First-principles data

| formula | case | functional | remark | standard Gibbs energy change (ΔG°, 25 °C) [kJ mol⁻¹] |
|---|---|---|---|---|
| reaction [TiBr(OH)3(H2O)2] (distorted octahedral, S = 0) → [TiBr(OH)3(H2O)] (trigonal bipyramidal, S = 0) in water | any H2O consumed or released counted as liquid water | r2SCAN-D4/SMD//B3LYP-D4 with no outer waters | not checked against measurements | 9.8 |
| aqueous conversion of [Ni(NH2OH)(H2O)5]²⁺ (octahedral, triplet, ligand bound by 1 amine N, protonated at O on N) to [Ni(NH2OH)(H2O)5]²⁺ (octahedral, triplet, ligand bound by 1 O on N, protonated at amine N) | ligand, in any protonation state: hydroxylamine | ωB97M-V/SMD//B3LYP-D4 with 12 explicit outer waters and a learned potential's vibrations | not checked against measurements; unsure by about 10 kJ/mol | 11.0 |
| aqueous conversion of [In(C2H3O2)2(H2O)4]⁺ (octahedral, singlet, ligand bound by 2 carboxyl O) to [In(C2H3O2)2(H2O)5]⁺ (pentagonal bipyramidal, singlet, ligand bound by 2 carboxyl O) | balanced by liquid water; ligand, in any protonation state: acetate | ωB97M-V/SMD//B3LYP-D4 with 12 explicit outer waters and a learned potential's vibrations | not checked against measurements; unsure by about 10 kJ/mol | 30.0 |
| aqueous conversion of [PbCl4(H2O)]²⁻ (roughly square pyramidal, singlet) to [PbCl4]²⁻ (seesaw, singlet) | any H2O consumed or released counted as liquid water | ωB97M-V/SMD//B3LYP-D4 with no outer waters | not checked against measurements | -22.1 |
| aqueous conversion of [Co(NH3)2(H2O)4]²⁺ (octahedral, quartet) to [Co(NH3)2(H2O)3]²⁺ (trigonal bipyramidal, quartet) | any H2O consumed or released counted as liquid water | ωB97M-V/SMD//B3LYP-D4 with no outer waters | not checked against measurements | 10.0 |
| the aqueous conversion of [WO2(C9H6NO)(OH)(H2O)] (distorted octahedral, singlet, ligand bound by 1 phenolic O and 1 ring N) to [WO2(C9H6NO)(OH)] (trigonal bipyramidal, singlet, ligand bound by 1 phenolic O and 1 ring N) | balanced by liquid water; ligand, in any protonation state: 8-hydroxyquinolinate | LC-ωPBE-D3(BJ)/SMD//B3LYP-D4 with no outer waters | not checked against measurements | 8.1 |
| the aqueous conversion of [NbO(OH)3(H2O)2] (distorted octahedral, singlet) to [NbO(OH)3(H2O)] (trigonal bipyramidal, singlet) | balanced by liquid water | ωB97M-V/SMD//B3LYP-D4 with no outer waters | not checked against measurements | -0.7 |
| aqueous conversion of [Zn(CHO2)(H2O)5]⁺ (octahedral, singlet, ligand bound by 1 carboxyl O) to [Zn(CHO2)(H2O)4]⁺ (octahedral, singlet, ligand bound by 2 carboxyl O) | balanced by liquid water; ligand, in any protonation state: formate | LC-ωPBE-D3(BJ)/SMD//B3LYP-D4 with no outer waters | not checked against measurements | 0.8 |
| aqueous conversion of [Zr(C2H3O2)(OH)4(H2O)]⁻ (distorted octahedral, singlet, ligand bound by 1 carboxyl O) to [Zr(C2H3O2)(OH)4]⁻ (octahedral, singlet, ligand bound by 2 carboxyl O) | balanced by liquid water; ligand, in any protonation state: acetate | r2SCAN-D4/SMD//B3LYP-D4 with no outer waters | not checked against measurements | 4.2 |
| the aqueous conversion of [Hg(C5H7O2)(H2O)2]⁺ (T-shaped, singlet, ligand bound by 1 C) to [Hg(C5H7O2)(H2O)3]⁺ (seesaw, singlet, ligand bound by 1 C) | balanced by liquid water; ligand, in any protonation state: acetylacetonate | ωB97M-V/SMD//B3LYP-D4 with 12 explicit outer waters and a learned potential's vibrations | not checked against measurements; unsure by about 10 kJ/mol | 4.0 |
| aqueous conversion of [Cd(NH2OH)2(H2O)5]²⁺ (distorted pentagonal bipyramidal, singlet, ligand bound by 1 O on N and 1 amine N, protonated at O on N and amine N) to [Cd(NH2OH)2(H2O)4]²⁺ (octahedral, singlet, ligand bound by 2 amine N, protonated at O on N ×2) | balanced by liquid water; ligand, in any protonation state: hydroxylamine | LC-ωPBE-D3(BJ)/SMD//B3LYP-D4 with no outer waters | not checked against measurements | -10.0 |
| aqueous conversion of [SiF2(OH)2] (tetrahedral, singlet) to [SiF2(OH)2(H2O)] (trigonal bipyramidal, singlet) | any H2O consumed or released counted as liquid water | ωB97M-V/SMD//B3LYP-D4 with no outer waters | not checked against measurements | 25.0 |
| aqueous conversion of [TaF3(OH)2(H2O)] (octahedral, singlet) to [TaF3(OH)2(H2O)2] (capped octahedral, singlet) | any H2O consumed or released counted as liquid water | ωB97M-V/SMD//B3LYP-D4 with 12 explicit outer waters and a learned potential's vibrations | not checked against measurements; unsure by about 10 kJ/mol | 26.0 |
| aqueous conversion of [In(C6H5O7)(H2O)3] (octahedral, singlet, ligand bound by 1 alcohol O and 2 carboxyl O, protonated at carboxyl O) to [In(C6H6O7)(OH)(H2O)2] (octahedral, singlet, ligand bound by 1 alcohol OH and 2 carboxyl O, protonated at carboxyl O and coordinated alcohol O) | balanced by liquid water; ligand, in any protonation state: citrate | ωB97M-V/SMD//B3LYP-D4 with no outer waters | not checked against measurements | 15.8 |
| the aqueous conversion of [In(C6H4O2)(OH)(H2O)3] (octahedral, singlet, ligand bound by 2 phenolic O) to [In(C6H4O2)(OH)(H2O)4] (pentagonal bipyramidal, singlet, ligand bound by 2 phenolic O) | balanced by liquid water; ligand, in any protonation state: catecholate | LC-ωPBE-D3(BJ)/SMD//B3LYP-D4 with no outer waters | not checked against measurements | 28.8 |
| aqueous conversion of [Fe(NH3)3(H2O)3]³⁺ (octahedral, sextet) to [Fe(NH3)3(H2O)4]³⁺ (capped octahedral, sextet) | any H2O consumed or released counted as liquid water | r2SCAN-D4/SMD//B3LYP-D4 with no outer waters | not checked against measurements | 34.6 |
| aqueous conversion of [Zr(C3H2O4)(OH)2(H2O)3] (distorted pentagonal bipyramidal, singlet, ligand bound by 2 carboxyl O) to [Zr(C3H3O4)(OH)3(H2O)2] (octahedral, singlet, ligand bound by 1 carboxyl O, protonated at carboxyl O) | balanced by liquid water; ligand, in any protonation state: malonate | ωB97M-V/SMD//B3LYP-D4 with no outer waters | not checked against measurements | 10.0 |
| aqueous conversion of [Ce(H3SiO4)(H2O)7]³⁺ (square antiprismatic, singlet, ligand bound by 1 O, protonated at O ×3) to [Ce(H3SiO4)(H2O)6]³⁺ (capped octahedral, singlet, ligand bound by 1 O, protonated at O ×3) | balanced by liquid water; ligand, in any protonation state: silicate | ωB97M-V/SMD//B3LYP-D4 with no outer waters | not checked against measurements | 13.8 |
| the aqueous conversion of [Zn(C3H2O4)(H2O)4] (octahedral, singlet, ligand bound by 2 carboxyl O) to [Zn(C3H2O4)(H2O)5] (octahedral, singlet, ligand bound by 1 carboxyl O) | balanced by liquid water; ligand, in any protonation state: malonate | LC-ωPBE-D3(BJ)/SMD//B3LYP-D4 with no outer waters | not checked against measurements | 32.4 |
| aqueous conversion of [Ga(C2H6O2)(H2O)4]³⁺ (octahedral, singlet, ligand bound by 2 alcohol OH, protonated at coordinated alcohol O ×2) to [Ga(C2H6O2)(H2O)5]³⁺ (octahedral, singlet, ligand bound by 1 alcohol OH, protonated at alcohol O and coordinated alcohol O) | balanced by liquid water; ligand, in any protonation state: ethylene glycol | LC-ωPBE-D3(BJ)/SMD//B3LYP-D4 with no outer waters | not checked against measurements | -4.4 |
| aqueous conversion of [Bi(H2O)8]³⁺ (square antiprismatic, singlet) to [Bi(H2O)9]³⁺ (tricapped trigonal prismatic, singlet) | any H2O consumed or released counted as liquid water | PBE0-D3(BJ)/SMD//B3LYP-D4 with no outer waters | not checked against measurements | 6.5 |
| aqueous conversion of [Cu(H2PO2)(H2O)5]⁺ (octahedral, doublet, ligand bound by 1 O) to [Cu(H2PO2)(H2O)4]⁺ (square pyramidal, doublet, ligand bound by 1 O) | balanced by liquid water; ligand, in any protonation state: hypophosphite | PBE0-D3(BJ)/SMD//B3LYP-D4 with no outer waters | not checked against measurements | 0.1 |
| the aqueous conversion of [Zn(C2H2O2S)(H2O)4] (octahedral, singlet, ligand bound by 1 carboxyl O and 1 thiol S) to [Zn(C2H2O2S)(H2O)2] (tetrahedral, singlet, ligand bound by 1 carboxyl O and 1 thiol S) | balanced by liquid water; ligand, in any protonation state: thioglycolate | PBE0-D3(BJ)/SMD//B3LYP-D4 with no outer waters | not checked against measurements | -14.9 |
| aqueous conversion of [Sn(C3H4N2)(OH)(H2O)2]⁺ (seesaw, singlet, ligand bound by 1 ring N, protonated at ring N) to [Sn(C3H4N2)(OH)(H2O)]⁺ (trigonal pyramidal, singlet, ligand bound by 1 ring N, protonated at ring N) | balanced by liquid water; ligand, in any protonation state: pyrazole | ωB97M-V/SMD//B3LYP-D4 with 12 explicit outer waters and a learned potential's vibrations | not checked against measurements; unsure by about 10 kJ/mol | 8.0 |
| the aqueous conversion of [In(C3H5NO2S)(H2O)4]⁺ (distorted octahedral, singlet, ligand bound by 1 amine N and 1 thiol S) to [In(C3H5NO2S)(H2O)5]⁺ (pentagonal bipyramidal, singlet, ligand bound by 1 amine N and 1 thiol S) | balanced by liquid water; ligand, in any protonation state: L-cysteinate | PBE0-D3(BJ)/SMD//B3LYP-D4 with no outer waters | not checked against measurements | 29.3 |
| aqueous conversion of [MoO2(C6H4O2)(OH)(H2O)]⁻ (distorted octahedral, singlet, ligand bound by 2 phenolic O) to [MoO2(C6H4O2)(OH)]⁻ (square pyramidal, singlet, ligand bound by 2 phenolic O) | balanced by liquid water; ligand, in any protonation state: catecholate | LC-ωPBE-D3(BJ)/SMD//B3LYP-D4 with no outer waters | not checked against measurements | -12.8 |
| aqueous conversion of [Ge(C2H3O2)(C2H4O2)(OH)3] (trigonal bipyramidal, singlet, ligand bound by 2 carboxyl O, protonated at carboxyl O) to [Ge(C2H3O2)2(OH)2] (octahedral, singlet, ligand bound by 4 carboxyl O) | balanced by liquid water; ligand, in any protonation state: acetate | r2SCAN-D4/SMD//B3LYP-D4 with no outer waters | not checked against measurements | 8.7 |
| aqueous conversion of [Ba(C2H6O7P2)(H2O)6] (distorted capped square antiprismatic, singlet, ligand bound by 1 alcohol OH and 2 phosphoryl O, protonated at coordinated alcohol O and phosphoryl O ×2) to [Ba(C2H6O7P2)(H2O)5] (dodecahedral, singlet, ligand bound by 1 alcohol OH and 2 phosphoryl O, protonated at coordinated alcohol O and phosphoryl O ×2) | balanced by liquid water; ligand, in any protonation state: 1-hydroxyethane-1,1-diphosphonate | r2SCAN-D4/SMD//B3LYP-D4 with no outer waters | not checked against measurements | 0.1 |
| aqueous conversion of [In(HO2)2(H2O)5]⁺ (capped octahedral, singlet, ligand bound by 2 O, protonated at O ×2) to [In(HO2)(H2O2)(OH)(H2O)3]⁺ (octahedral, singlet, ligand bound by 1 O and 1 OH, protonated at O ×2 and coordinated O) | balanced by liquid water; ligand, in any protonation state: peroxide | r2SCAN-D4/SMD//B3LYP-D4 with no outer waters | not checked against measurements | -8.3 |
| aqueous conversion of [Ru(C2H5O7P2)(OH)(H2O)3]⁻ (octahedral, doublet, ligand bound by 2 phosphoryl O, protonated at alcohol O and phosphoryl O) to [Ru(C2H6O7P2)(OH)2(H2O)2]⁻ (octahedral, doublet, ligand bound by 2 phosphoryl O, protonated at alcohol O and phosphoryl O ×2) | balanced by liquid water; ligand, in any protonation state: 1-hydroxyethane-1,1-diphosphonate | r2SCAN-D4/SMD//B3LYP-D4 with no outer waters | not checked against measurements | -2.6 |
| aqueous conversion of [Ni(C3H5NO2S)(H2O)3] (octahedral, triplet, ligand bound by 1 amine N, 1 carboxyl O and 1 thiol S) to [Ni(C3H5NO2S)(H2O)4] (octahedral, triplet, ligand bound by 1 amine N and 1 thiol S) | balanced by liquid water; ligand, in any protonation state: L-cysteinate | ωB97M-V/SMD//B3LYP-D4 with 12 explicit outer waters and a learned potential's vibrations | not checked against measurements; unsure by about 10 kJ/mol | 13.0 |
| aqueous conversion of [Cu(CH4N2S)(H2O)3]⁺ (distorted tetrahedral, singlet, ligand bound by 1 S) to [Cu(CH4N2S)(H2O)2]⁺ (T-shaped, singlet, ligand bound by 1 S) | balanced by liquid water; ligand, in any protonation state: thiourea | ωB97M-V/SMD//B3LYP-D4 with no outer waters | not checked against measurements | -6.6 |